First-principles data

B on Si's site next to O on N's site in Si2N2O (space group Cmc21) (charge +1, spin 1/2, about C1 symmetry, nucleus: O with 1 B at 1.35 Å and 1 Si at 1.66 Å, 2.47 Å from the atom with the most spin) was studied in HSE06, where its isotropic hyperfine parameter a for ¹⁷O equals -8.34 MHz, its anisotropic ¹⁷O hyperfine coupling constant b (A∥ = a + 2b) equals -6.20 MHz, its oxygen-17 quadrupole coupling constant (QCC) equals -6.09 MHz, its quadrupolar asymmetry parameter η$_{Q}$ equals 0.53, its integrated spin magnetization in the atom's Voronoi volume equals 0.033 electrons and its PAW-sphere s spin population of the atom equals 0.001 electrons.

a Si vacancy near the interface of SiO2 on Si(001) (model 3) (4.9 Å into the Si from interface 1, at a site bonded to 4 Si) was studied in HSE06 (remark: one site in one model; this method missed its lab check), where its Fermi-contact term A$_{iso}$ for Si-29, atom of highest spin density, q = -1 equals -314.8 MHz.

An O atom (bonded to 2 Ga and 1 Zn; 3.97 Å from the defect) at an O vacancy (charge 0; the missing O was bonded to 1 Ga and 2 Zn; nearest metals Ga at 1.5 Å, Zn at 1.5 Å, Zn at 2.1 Å, Ga at 3.2 Å and Zn at 3.4 Å) in amorphous Ga-Zn-O with Ga:Zn = 1:2 was studied in r2SCAN (remark: not checked against measurements; a learned potential made the glass; with the core hole its sign may differ), where its O 1s binding energy shift in the initial-state approximation, relative to the O mean in the pristine film equals -0.22 eV and its initial-state O 1s core-level binding energy shift relative to the same atom in the defect-free structure equals -0.11 eV.

Ge on Al's site next to N on O's site in α-Al2O3 (space group R-3c) (in its lowest form at each charge) was studied in HSE06 (remark: not checked against measurements), where its ΔE^f (q = 0, hydrostatic, ΔV/V$_{0}$ = -1.5%) equals 82 meV, its ΔE^f (q = 0, hydrostatic, ΔV/V$_{0}$ = +1.5%) equals -78 meV, its change in defect formation energy at -2% biaxial strain in the (001) plane for charge state 0 equals 200 meV, its change in defect formation energy at +2% biaxial strain in the (001) plane for charge state 0 equals -178 meV, its E$_{form}$(ε = -1%) − E$_{form}$(ε = 0), uniaxial σ ∥ [100], q = 0, lowest-energy orientation equals 24 meV and its E$_{form}$(ε = +1%) − E$_{form}$(ε = 0), uniaxial σ ∥ [100], q = 0, lowest-energy orientation equals -42 meV.

The etch step (*Ge)SiF3 → *GeF + SiF2(g) (SiF2 leaving) on H-terminated Ge(111) (one H per surface Ge atom) (1.25 nm² cell) was studied in HSE06-D3(BJ)//r2SCAN+rVV10 (remark: not checked against measurements), where its ΔE to the adsorbed products, before desorption equals 2.70 eV.

InAlP$_{2}$:Cd (P-4m2, 12.5% of Al sites, [Cd] = 1.4×10²¹ cm⁻³) (ordered alloy, periodic array of neutral dopants, at the undoped r2SCAN lattice, no spin-orbit coupling) was studied in TASK on r2SCAN geometries (remark: the same calculation in HSE06 missed its lab check), where its rigid-band optical effective mass of the undoped host along the c axis at the same hole density equals 0.706 m_e and its conductivity effective mass perpendicular to c for the undoped host with rigid bands at the same hole concentration equals 0.662 m_e.

Within HSE06 on r2SCAN geometries, an O atom (bonded to 1 In and 2 Ga; 3.49 Å from the defect) at interstitial H (charge -1; as H on metal; nearest metals Zn at 1.8 Å, In at 1.8 Å, In at 2.7 Å, Zn at 3.3 Å and Zn at 3.3 Å) in amorphous In-Ga-Zn oxide (In:Ga:Zn = 3:2:1) (remark: such values missed their lab check; a learned potential made the glass; usually not the lowest form at this charge) is found to have a C_Q(¹⁷O) of 5.77 MHz.

Within HSE06, Ca on the Al site in wurtzite AlN (charge +1, spin 1, about Cs symmetry) is found to have a combined contribution of all aluminum atoms to the net spin magnetisation of -0.01 electrons, a combined contribution of all calcium atoms to the net spin magnetisation of 0.10 electrons and a combined contribution of all nitrogen atoms to the net spin magnetisation of 1.91 electrons.

Within r2SCAN+rVV10, copper (100) surface, bare before adsorption, with 11.8 × 10¹⁴ F atoms/cm² adsorbed (1.01 nm² cell) (remark: a rebuilt layer, which a real surface needn't reach) is found to have a mean net atomic charge (Bader) of added F with 4 Cu neighbors of -0.70 e and a ⟨d(F–Cu)⟩ for added F bonded to 4 Cu of 2.162 Å.

Within rev-vdW-DF2, the Fe_Mo+O_S complex, two substituents on neighbouring sites, in isolated free-standing monolayer 2H-MoS$_{2}$ is found to have a q at E$_{F}$ = E$_{VBM}$ + E$_{g}$/2 of 0.00 e.

Within r2SCAN with semicore states, a Ga atom (bonded to 4 O at 1.83 to 1.96 Å) in a-Ga$_{2}$O$_{3}$ (defect-free, quenched sample 7) (remark: such values missed their lab check; a learned potential made the glass) is found to have a ⁷¹Ga quadrupolar coupling constant C_Q of 25.6 MHz.

gaseous C2H5 (name: ethyl radical) was studied in binary-encounter-Bethe (BEB) theory on G0W0 levels//ωB97X-D3(BJ) (remark: not checked against measurements), where its electron energy at the peak of the ionisation cross section equals 72 eV.

O on N's site near the interface of Al2O3 on GaN(0001) (0.9 Å into the GaN from interface 1, the Ga face, (0001), of GaN against Al2O3) was studied in r2SCAN (remark: one site in one model; one charge is only metastable; the same calculation in HSE06 missed its lab check), where its thermodynamic charge transition level ε(+1/0) referenced to the GaN valence band maximum equals 3.08 eV and its thermodynamic charge transition level ε(+1/-1) referenced to the GaN valence band maximum equals 2.63 eV.

Within LC-ωPBE-D3(BJ)/SMD//B3LYP-D4 with no outer waters, the reaction [Ag(H$_{2}$O)$_{5}$]⁺ + Br⁻ ⇌ [AgBr(H$_{2}$O)$_{2}$] + 3 H$_{2}$O in aqueous solution (remark: the same calculation in ωB97M-V/SMD missed its lab check; the method's mean absolute error on like measurements is 10.4 log units; a structure keeps a stray imaginary mode) is found to have a decadic logarithm of the complexation constant at 25 °C of 14.4.

NiCl on δ-Ni$_{2}$Si(100) in the b < a < c setting, Ni-terminated, precovered with N(CH$_{3}$)$_{2}$ (3.8 nm⁻²) (1.05 nm² cell) was studied in rev-vdW-DF2 (remark: the layer rearranges into a higher form than its reference, and a lower one may exist), where its nearest surface Si distance from adsorbate Ni equals 2.29 Å, its shortest nickel-nickel bond from adsorbate to surface equals 2.32 Å, its nearest surface Ni distance from adsorbate Cl equals 2.25 Å and its internal Ni-Cl bond length of the adsorbate equals 2.18 Å.

Within r2SCAN+rVV10, a free-standing (011) film of 8 cation layers cut from antipolar orthorhombic (Pbca) HfO2 (indexed on a 10.0 × 5.2 × 5.0 Å cell, with 6 H2O taken up on each face per 72 Å² cell) (remark: not checked against measurements) is found to have an ECN of cation layer 1 from each surface, averaged over the two sides of 6.3, an ECN of cation layer 2 from each surface, averaged over the two sides of 6.8, an ECN of cation layer 3 from each surface, averaged over the two sides of 6.9 and an ECN of cation layer 4 from each surface, averaged over the two sides of 6.9.

Within transition-state theory with Eckart tunneling on CCSD(T)//ωB97X-D3(BJ), the protolytic elimination of H2 from SiH2I2 + (CH3)2NNH2 to form SiHI2NHN(CH3)2 in the gas phase (remark: the same calculation in ωB97M-V missed its lab check on rates; its basis overbinds saddles with such heavy atoms, so the barrier is probably too low) is found to have a base-10 logarithm of the limiting high-pressure rate constant k$_{∞}$ in cm³ molecule⁻¹ s⁻¹ at 100 °C of -34.7, a base-10 logarithm of the limiting high-pressure rate constant k$_{∞}$ in cm³ molecule⁻¹ s⁻¹ at 200 °C of -30.9, a base-10 logarithm of the limiting high-pressure rate constant k$_{∞}$ in cm³ molecule⁻¹ s⁻¹ at 300 °C of -28.3 and a base-10 logarithm of the limiting high-pressure rate constant k$_{∞}$ in cm³ molecule⁻¹ s⁻¹ at 400 °C of -26.4.

H loss from adsorbed CoH(PF$_{3}$)$_{4}$ to give Co(PF$_{3}$)$_{4}$* and H* on the Co/Si termination of CoSi(100) after preadsorption of 2.6 N(CH$_{3}$)$_{2}$/nm² (1.56 nm² cell) was studied in RPBE//rev-vdW-DF2 (remark: the clean surface's value is doubtful), where its ΔE$_{a}$,app (covered − clean), with gas-phase reference states equals 0.87 eV.

The (153) surface plane of cubic TiN (space group Fm-3m) (unreconstructed, vicinal to Ti-ended (111), second lowest-energy edge termination in PBEsol at midway chemical potentials, whose least coordinated atom is Ti with 2 neighbours, stoichiometric) was studied in RPBE on rescaled PBEsol geometries (remark: not checked against measurements), where its work function φ equals 3.18 eV. When TiN (Fm-3m) is measured, the work function is 4.7 eV.

An ordered monolayer of the phosphonic acid C6H7O3P (R-PO(OH)2 → RPO3H* + H*, R = phenyl, H* on a surface anion) on bare RuO2(110) (3.4 molecules per nm², 2 per cell) was studied in rev-vdW-DF2 (remark: r2SCAN+rVV10's magnetism here may be an artefact; without spin, though the layer may be magnetic), where its avg. no. of bonds to substrate equals 1.5 per molecule and its mean molecule–substrate oxygen–ruthenium bond distance equals 2.06 Å.

Within r2SCAN+rVV10 on rescaled r2SCAN geometries, O trapped at a vacancy of Ti in cubic TiC (space group Fm-3m) (remark: not checked against measurements; the lone vacancy reconstructs, with host C displaced off the lattice sites) is found to have a log10 of the vacancy-to-host-atom ratio at which half of the oxygen is trapped at 100 °C of -55.0, a log10 of the vacancy-to-host-atom ratio at which half of the oxygen is trapped at 400 °C of -30.3 and a log10 of the vacancy-to-host-atom ratio at which half of the oxygen is trapped at 800 °C of -18.9.

Within ωB97X-D3(BJ), gaseous NbCl5(NMe3) (name: pentachloro(trimethylamine)niobium) is found to have a ZPE correction of 3.607 eV.

Within r2SCAN, interstitial C in NiSi (space group Pnma) (another low site, C next to 4 Si and 2 Ni, host Ni displaced off the lattice sites, 0.78 Å from the nearest ideal Ni site) is found to have a closest C-Si contact of 1.92 Å and a closest C-Ni contact of 2.03 Å.

The reaction Hf-O + NH3 → Hf-NH2 + H-O of one molecule with one Hf-O bond in HfAl$_{2}$O$_{5}$ (amorphous) (at one 2.12 Å bond picked as typical, with the attacked Hf bonded to 6 O, and the leaving O to 2 Al and 1 Hf at angles of 117° and 132° to the bond) was studied in rev-vdW-DF2 on r2SCAN+rVV10 geometries (remark: barely checked against measurements; a learned potential made the glass; other bonds change too; probably about 0.2 eV too low, to judge by coupled cluster on molecules; the search is unsure in glasses with a metal; the attacked bond doesn't fully break), where its ΔE‡ (relative to the separated gas molecule and glass) equals 2.65 eV.